DFT (PBEsol) predicts that Si randomly substituted for Pd in hexagonal dipalladium silicide in P6̄2m (12.2 per 100 lattice sites, or 18% of the Pd sites) (remark: the lattice partly rebuilt itself on relaxing; a cell changed shape, which a film might not allow) has a density ρ of 8.19 g/cm3 and a volume change relative to the perfect crystal with the same number of lattice sites (uncertainty at least 0.5 percentage points) of 3.4 %.

LAK on r²SCAN geometries gives an In atom (bonded to 5 O; 3.41 Å from the defect) at interstitial H (charge -1; as H on metal; nearest metals Ga at 1.6 Å, In at 2.7 Å, Ga at 2.7 Å, Ga at 2.9 Å and Zn at 2.9 Å) in amorphous InGaZnO4 of low density (5.24 g/cm³) (remark: such values missed their lab check, which had only other elements; a learned potential made the glass; usually not the lowest form at this charge) an indium-115 quadrupolar coupling C_Q of 239 MHz.

r²SCAN+rVV10 predicts that a bilayer of MoSSe (Se-Mo-S from the bottom) on MoSSe (S-Mo-Se from the bottom) in AbA AcA stacking (sites lettered from the bottom, anions in capitals) (remark: not checked against measurements) has a ΔE relative to AbA BaB stacking of 68.49 meV per unit cell and a perpendicular distance between facing atomic planes of neighbouring layers of 3.851 Å.

a mean-field microkinetic model on RPBE//rev-vdW-DF2 (worse than guessing on published processes) gives PtSi deposition on the Si-terminated (011) face of PtSi (indexed with b < a < c) by thermal ALD with successive exposures to Pt(PF₃)₄ and SiH₂I₂ (doses: 10 Pa for 2 s then 100 Pa for 10 s, with 5 s purges) (remark: this model missed its lab check; growth from the precursor alone may be false; saturation is unsure, as dense layers rebuild the surface; no growth of PtSi; that may be false, as this functional puts deposition too far uphill) a net GPC (Pt, 100 °C) of 0.00 atoms/nm², a net GPC (Si, 100 °C) of 0.00 atoms/nm², a net GPC (Pt, 200 °C) of 0.00 atoms/nm², a net GPC (Si, 200 °C) of 0.00 atoms/nm², a net GPC (Pt, 300 °C) of 0.00 atoms/nm² and a net GPC (Si, 300 °C) of 0.00 atoms/nm².

ωB97M-V//ωB97X-D3(BJ) predicts that the gas-phase dissociation RuCl2(CO)⁺ → RuCl2 + CO⁺ (remark: not checked against measurements; a ground state's spin is unsure) has an E_diss at 0 K of 6.07 eV.

ωB97X-D3(BJ) predicts that the transition state of the gas-phase addition Nb((CH3)3CN)(N(CH3)2)3 + H2O → Nb((CH3)3CNH)(N(CH3)2)3(OH) (singlet path) has a magnitude of the imaginary wavenumber of 1369 cm^-1, a r_Nb–H (extra reactant–reactant bond) of 2.14 Å, a Nb-H Mayer bond order (extra bond between the reactants) of 0.15 and a sum of Hirshfeld charges on the atoms of the first reactant of 0.15 e.

r2SCAN meta-GGA predicts that Nb-substituted InGaZnO₄ (R3m, 11.1% of the Zn sublattice, 1.4×10²¹ cm⁻³) (crystal with Ga and Zn in separate layers, periodic array of neutral dopants, at the undoped r2SCAN lattice, no spin-orbit coupling) (remark: not checked against measurements) has an Ω_cell × rms electron–dopant matrix element Mkk′ for k and k′ 0.73 Å⁻¹ apart at 1.51 eV from the band edge of 11 eV Å³.

r2SCAN meta-GGA predicts that a Si vacancy with added 2 H near the interface of SiO2 on the polar faces of 4H-SiC (3.2 Å into the 4H-SiC from interface 1, the Si face, (0001), of 4H-SiC against SiO2) (remark: one site in one model; this method missed its lab check) has a C–H bond length in charge state -1 of 1.091 Å, a harmonic C-H stretch frequency at charge -1 of 3058 cm^-1, an anharmonic C–H stretching frequency, charge state -1 of 2921 cm^-1, a harmonic C-D bond-stretching wavenumber, charge state q = -1 of 2245 cm^-1 and an anharmonic C-D stretching frequency, charge state -1 of 2171 cm^-1.

r²SCAN+rVV10 gives the reaction Al (second layer) + Si (top layer) → Al (top layer) + Si (second layer) (direct exchange between the top two layers; the two bonded atoms swap places directly, with no adatom or vacancy to help) on clean silicon (001) 2×1 surface under an equibiaxial in-plane strain of −1.5% (2.29 nm² cell) (remark: not checked against measurements; the reference surface relaxed to a lower form) a forward reaction barrier, Ea,fwd of 1.34 eV and a backward reaction barrier of 1.75 eV.

r²SCAN with HSE06 band edges predicts that phosphorus substituting for oxygen (PO) in anatase titanium(IV) oxide in I4₁/amd (in the growth that favours it most, with chemical potentials relative to the elements of -0.02 eV for P and -3.69 eV for O) (remark: not checked against measurements) has an E_f(q = +5, EF = E_VBM) of -13.89 eV, an E_f(q = +3, EF = E_VBM) of -6.91 eV, an E_f(q = +1, EF = E_VBM) of -0.12 eV and an E_f(q = -1, EF = E_VBM) of 6.53 eV.

r²SCAN + a Boltzmann size-effect model gives orthorhombic NbPd₂ in Immm ((111) top surface, current along [1-10], single crystal with fully diffuse surfaces) (remark: not checked against measurements; its bulk resistivity comes from a calculation that missed its lab check) a resistivity at 295 K for a film thickness of 5 nm of 18.3 micro-ohm cm, a resistivity at 295 K for a film thickness of 10 nm of 14.4 micro-ohm cm and a resistivity at 295 K for a film thickness of 20 nm of 12.3 micro-ohm cm.

r²SCAN+rVV10 gives a lone Ir atom adsorbed on Ru(0001) with both in-plane lattice constants expanded by 3% a shortest distance to an Ru atom at the most stable adsorption site of 2.40 Å, a had at the global-minimum site (zero at the clean surface's outermost atom) of 1.61 Å, a net Bader charge at the lowest-energy adsorption site of -0.37 e, an abs(μ_spin) on the adatom (Hirshfeld, lowest site) of 0.04 μB and an energy in the hcp hollow less that in the fcc hollow of -0.258 eV.

r²SCAN with HSE06 band edges + a polaron self-interaction correction predicts that chlorine substituting for oxygen (ClO) in tetragonal lead(II) titanate (on the 1b site with 1 Ti neighbours at a mean 1.76 Å) (remark: such peaks were too low in GaN; this method missed its lab check on levels) has an emission peak energy for radiative hole capture in charge state 0 of 1.89 eV.

r²SCAN + Landauer transport gives the Σ3 (110)/(114)[1-10] asymmetric tilt grain boundary in rock-salt ZrN (remark: this method missed its lab check on pure metals' clean boundaries; may not be converged) a RA product of 1.53 fΩ m², an average probability that an electron coming from the (110) grain is reflected of 63.7 %, an average probability that an electron coming from the (114) grain is reflected of 62.3 % and an area-normalised Landauer conductance, G/A of 0.4125 ×10¹⁵ S/m².

HSE06 hybrid DFT gives a missing carbon atom (VC) in 3C-carborundum in F4̄3m (3C polytype, charge +1, spin 1/2, about Cs symmetry, nucleus: C with 4 Si at 1.86 to 1.89 Å, 1.86 Å from the atom with the most spin, mean of 4 alike) an A_iso(¹³C) of 16.7 MHz, a b(¹³C) (where A∥ = a + 2b) of 3.10 MHz, a ∫(ρ↑ − ρ↓) dV over the atom's Voronoi cell of 0.031 electrons, a site-projected net spin of s character (PAW sphere) of 0.003 electrons and a p-projected spin magnetization within the atom's PAW sphere of 0.015 electrons.

B2GP-PLYP-D3(BJ)//ωB97X-D3(BJ) predicts that the gas-phase dissociative ionization e⁻ + Si(NHMe) → Si + NHMe⁺ (rearranged) + 2 e⁻ (remark: not checked against measurements) has a thermochemical threshold at 0 K of 10.10 eV.

HSE06 hybrid DFT predicts that In_Ga point defect in suspended monolayer GaS (remark: such values missed their lab check) has a (0/−) acceptor level above the valence band of 3.55 eV, a (0/−) acceptor level below the conduction band of -0.31 eV and a (0/-1) charge transition level relative to the vacuum level of -3.22 eV.

ωB97M-V//r²SCAN+rVV10 gives the β-Si₃N₄(0001) surface bearing 6.0 OH and 6.0 NH per nm², with adsorbed AsH₃ (coverage 0.67 per nm², intact) (remark: not checked against measurements; the surface is metastable, as it has a lower form) a binding energy to the surface (negative if bound) of -0.33 eV.

r²SCAN+rVV10 gives the reaction Ru(tmm)(CO)3 → Ru(tmm)(CO)2* + CO* (Ru(tmm)(CO)3 = tricarbonyl(trimethylenemethane)ruthenium) at a full inhibitor layer of butylamine (bound by BuNH2 → C4H10N* + ½ H2; 6.1 per nm²), less one molecule per cell, on bare copper(111) (1.48 nm² cell) (remark: an unconfirmed saddle) an interatomic distance between the reacting ruthenium and carbon atoms at the transition state of 2.59 Å, an interatomic distance between the reacting ruthenium and copper atoms at the transition state of 2.84 Å and an interatomic distance between the reacting carbon and copper atoms at the transition state of 2.13 Å.

LC-ωPBE-D3(BJ)/SMD//B3LYP-D4 predicts that the aqueous cleavage of the Si-H bond of Si-H at a corner of a ten-atom cage cut from silicon and capped with H, as on a (111) face (a cluster model of silicon) by water (3 further explicit waters, in pure water, associative path) (remark: this method missed its lab check; the change with temperature is unreliable) has a base-10 logarithm of the per-bond Eyring rate (s⁻¹) in neat water at 80 °C of -11.1 and a base-10 logarithm of the per-bond Eyring rate (s⁻¹) in neat water at 160 °C of -8.3.

DFT (PBEsol) predicts that wurtzite Al0.67Sc0.33N with Zn on 8.33% of the cation sites and Hf on 8.33% of the cation sites (stress-free, one quasi-random Al24Sc16Hf4Zn4N48 cell, single domain) (remark: not checked against measurements; functionals disagree widely) has an e33 of 3.64 C/m2.

ωB97M-V/SMD//B3LYP-D4 gives the aqueous cleavage of the In-O bond of In(OH)2(H2O)-OIn(OH)2(H2O) (a cluster model of In2O3) by water (helped by NH3) (3 further explicit waters, etchant at 1 mol/L, hydrolysis) (remark: this method missed its lab check; includes the metal's uptake of water; the metal may hold too few waters; forms with a further bridge, which can be much lower, were left out) a ΔG of the reactant complex vs. separated reactants (25 °C) of -42.8 kJ/mol, a Gibbs free energy of activation for In–O bond cleavage at 25 °C relative to the separated reactants of -4.9 kJ/mol and a relative Gibbs energy of the post-reaction complex (25 °C, separated reactants as zero) of -12.2 kJ/mol.

rev-vdW-DF2 gives IrF₃ on the Si-terminated IrSi(011) surface (axes b < a < c) (remark: some starts fell apart, so it may be short-lived) a closest Ir(ads)–Si(surf) contact of 2.51 Å, a shortest Ir(adsorbate)–Ir(surface) bond length of 2.74 Å, a closest F(ads)–Si(surf) contact of 1.74 Å and a longest Ir-F bond length in the adsorbate of 2.09 Å.

r²SCAN+rVV10 gives Pbcn-phase HfO₂ (clamped to the polar phase's (111) plane at +2% biaxial strain, in its own lowest orientation) an effective coordination number of hafnium of 5.8, a mean bond length of hafnium atoms of 2.085 Å, an effective coordination number of oxygen of 2.9 and a mean bond length of oxygen atoms of 2.085 Å.

rev-vdW-DF2 predicts that BBr₂/W(110) (remark: some starts fell apart, so it may be short-lived) has a net adsorbate charge (Bader partitioning of the electron density) of -0.85 e, a work function change upon adsorption at one adsorbate per 1.14 nm² of -0.27 eV and a wavenumber of the stiffest harmonic adsorbate mode of 567 cm^-1.

r²SCAN-D4//ωB97X-D3(BJ) predicts that gas-phase ZrO(OH) fragmentation yielding ZrO and OH (remark: not checked against measurements; a ground state's spin is unsure) has a BDE at 0 K of 5.17 eV.

DD-PBE0 on r²SCAN geometries gives an extra Ru atom in amorphous Zn2SiO4 (charge 0, mean over cells) (remark: not checked against measurements; a learned potential made the glass; charge or spin leaves the guest in some cells; an electronic state is unsure; may be too low, as a lower state was found) a diffusion barrier for 10 Å of travel starting at the global-minimum site of 2.98 eV.

PBE0-D3(BJ)//ωB97X-D3(BJ) gives the vapor-phase conversion of Zn(CH₃)₂ and CH₃ into Zn(CH₂)(CH₃) and CH₄ by an abstraction mechanism a 298 K reaction enthalpy of -18.7 kJ/mol.

HSE06 ΔSCF on r²SCAN geometries gives a hydrogen–oxygen defect pair (Hᵢ–O_F) in fluorite calcium difluoride (charge 0, atom: F with 4 Ca at 2.33 to 2.43 Å and 1 O at 2.69 Å, 2.3 Å from the defect) (remark: such values missed their lab check, which had only other elements) a F 1s core-level binding energy shift from the defect-free crystal of -0.18 eV.

PBEsol on HSE06 geometries predicts that Ti on Hf's site in HfZrO4 in Pc (polar orthorhombic phase, Hf and Zr in alternate (001) planes, charge -1, spin 1/2, about C1 symmetry, nucleus: Ti with 7 O at 2.03 to 2.42 Å, part of the defect and with the most spin) has a ∫(ρ↑ − ρ↓) dV over the atom's Voronoi cell of 0.824 electrons.

rev-vdW-DF2 predicts that a 4-layer stack of InSe in AbbA CaaC AbbA BccB stacking (sites lettered from the bottom, anions in capitals) (remark: not checked against measurements) has a computed band gap Eg of 0.60 eV.

r²SCAN + T-matrix and Boltzmann transport gives interstitial As in diamond cubic Si in Fd-3m (charge +1, no free-carrier scattering, 1e20 defects/cm³, 300 K, relaxation-time approximation) (remark: this method missed its lab check on dopants that give free carriers) a frequency up to which the spectral thermal conductivity integrates to 50% of κ_lat of 1.1 THz and a phonon mean free path Λ corresponding to a normalized cumulative thermal conductivity of 50% of 1700 nm.